Simulation summary

Crystal	Case	Theory	Remark	log10 k_fwd (k_fwd in s⁻¹, adsorbed reactant) at 250 °C
amorphous InGaZnO4 with 6.9 OH/nm²	reaction Hf(NMe2)4 → Hf(NMe2)3* + NMe2* (Hf(NMe2)4 = tetrakis(dimethylamido)hafnium), A = 1.16 nm², P = 10 Pa	transition-state theory on rev-vdW-DF2//r²SCAN+rVV10	this method missed its lab check on sticking probabilities; a lower, reacted state exists; crowded by its periodic images; one patch of a glass that a learned potential made; the saddle may be that of another motion; the slab has a lower form; with estimated vibrations	3.9